## WCu4Al3, (110) film, film thickness ~8 Å
rev-vdW-DF2 results
DOS near E_F (about ±0.2 eV): 0.247 states/eV per atom

## NbOBr2, In substituting for Nb in a sheet, 1 in 8
r²SCAN+SOC results
IP: 5.77 eV